Simulation summary

[MACE-MPA-0 (machine-learned potential)] NiGaSn (space group No. 216), indium on the gallium site, 1/8 substitution: substitution energy = 0.37 eV
[HISS] SrMg2Rh (space group No. 160): electronic density of states near the Fermi level (within about 0.2 eV) = 0.376 states/eV per atom, average electron speed at the Fermi level = 6.961 10⁵ m/s
[DFT-PBEsol] MnRh4NiGa2 (space group No. 123): a-axis lattice constant = 4.205 Å, cell length c = 5.909 Å
[DFT-r2SCAN] TaW7 (space group No. 115), zirconium on the tantalum site, 1/4 substitution: a-axis lattice constant = 5.086 Å, cell length c = 5.087 Å, doped-site bond distance d_avg, averaged over the 14 nearest neighbours = 2.973 Å, relative change in mean atomic volume = 0.517 %
[DFT-HSE06] ZrFe4P2 (space group No. 136), neutral phosphorus-site vacancy, supercell size: 28 atoms: electronic density of states near the Fermi level (within about 0.4 eV) = 0.339 states/eV per atom, spin polarization near the Fermi level = -22.35 %, net magnetic moment of the simulation cell (spin only) = 42.38 Bohr magnetons, maximum atom-resolved spin moment = 3.066 Bohr magnetons
[DFT-r2SCAN] In5N2As3 (space group No. 44), tin on the arsenic site (site 1 of 2), 1/9 substitution: electronic density of states near the Fermi level (within about 0.4 eV) = 0.095 states/eV per atom
[HISS] Zr3NO (space group R-3), (0001) surface, 20.8 Å film: electronic density of states near the Fermi level (within about 0.2 eV) = 0.361 states/eV per atom
[HSEsol] Nb2SSe3 (space group No. 187), neutral nitrogen at an interstitial site, supercell size: 36 atoms: electronic density of states near the Fermi level (within about 0.4 eV) = 0.496 states/eV per atom
[PET-MAD-S 1.6 (machine-learned potential)] BaPd2Au4 (space group No. 139): atomic volume = 20.0 Å³/atom
[DFT-r2SCAN] PdPt2Sb2 (space group R-3m): electronic density of states near the Fermi level (within about 0.4 eV) = 0.368 states/eV per atom
[DFT-r2SCAN] Ba4SnP (space group No. 123): a-axis lattice constant = 5.682 Å, cell length c = 8.036 Å, volumetric mass density = 4.473 g/cc, mean nearest-neighbor separation = 3.426 Å, shortest interatomic contact = 3.399 Å
[mTASK] strontium titanate (SrTiO3) (space group No. 74), nitrogen on the oxygen site (5-fold site), N doping level: 4.17%: net magnetic moment of the simulation cell (spin only) = 1 Bohr magnetons, maximum atom-resolved spin moment = 0.604 Bohr magnetons
[DFT-HSE06] AuZn5 (space group No. 11), (010) slab, 16.0-Å-thick slab (remark: doubtful: it includes the strain energy of another functional's geometry): surface energy γ = 0.95 J/m^2
[DFT-PBEsol] NbNiAl2 (space group P4/mmm): electronic density of states near the Fermi level (within about 0.2 eV) = 0.453 states/eV per atom, average electron speed at the Fermi level = 4.276 10⁵ m/s, Voigt–Reuss–Hill shear modulus = 82.08 GPa, modulus of elasticity (Hill average) = 210.9 GPa, C11 = 270.8 GPa, C12 = 98.15 GPa
[DFT (LDA)] B4P2AsSb (space group No. 8), (010) slab, 8.4-Å-thick slab: VBM depth below vacuum = 5.30 eV
[DFT-r2SCAN] CrAsTe (space group No. 29), (100) slab, 9.4-Å-thick slab: electron affinity (EA) = 4.87 eV
[DFT-r2SCAN] Y5Ir4In (space group No. 123), (110) slab, 9.4-Å-thick slab (remark: doubtful): electronic density of states near the Fermi level (within about 0.2 eV) = 0.575 states/eV per atom
[PET-OMat-S (machine-learned potential)] Pd2Se3 (space group No. 167): atomic volume = 20.7 Å³/atom
[DFT-r2SCAN] Ta5Rh4Pt (space group No. 123), (101) slab, 11.2-Å-thick slab: work function Φ = 4.12 eV
[PET-OMat-S (machine-learned potential)] Sc6RuGa2 (space group No. 189): bulk modulus = 69 GPa
[DFT-r2SCAN] ZrTi7N8 (space group No. 65), neutral titanium-site vacancy (site 2 of 4), supercell size: 32 atoms: electronic density of states near the Fermi level (within about 0.4 eV) = 0.371 states/eV per atom
[HSE12] Zr2Sn2S7Se (space group Pm): electron band mass = 0.41 m0
[r2SCAN+rVV10] Hf2S3Se (space group No. 164), 2D slab, number of layers: 2: VBM depth below vacuum = 6.40 eV
[DFT-r2SCAN] TbAgTe2 (space group No. 113) (remark: not the ground state): total magnetic moment per atom = 1.50 Bohr magnetons per atom